Al4Ga3PdLa2 in P-4m2 by r2SCAN → permittivity at 633 nm (ε1) -2.3, permittivity at 633 nm (ε2) 28
Ir4Mg7Y3 in C2/m by r2SCAN → permittivity at 633 nm (ε1) -4.7, permittivity at 633 nm (ε2) 21
YMg2Ag2 in I4/mmm by r2SCAN → permittivity at 633 nm (ε1) -8.9, permittivity at 633 nm (ε2) 11
ScZrCoCu in F-43m by r2SCAN → permittivity at 633 nm (ε1) -4.0, permittivity at 633 nm (ε2) 17
Cu8Al2Ge in C2/m by r2SCAN → permittivity at 633 nm (ε1) -11, permittivity at 633 nm (ε2) 12
Ag3Mg5 in I4/mcm by r2SCAN → permittivity at 633 nm (ε1) -31, permittivity at 633 nm (ε2) 18
Au4Ag in Immm by r2SCAN → permittivity at 633 nm (ε1) -12, permittivity at 633 nm (ε2) 1.8
ZnIrSr in Imma by r2SCAN → permittivity at 633 nm (ε1) -5.2, permittivity at 633 nm (ε2) 18